When monoclinic NaPbCl3 in Pm is calculated with TASK, the electron effective mass is 0.89 electron masses. We ran r²SCAN on orthorhombic CsRb2MgBr5 in Immm and found that its electron effective mass is 0.37 electron masses.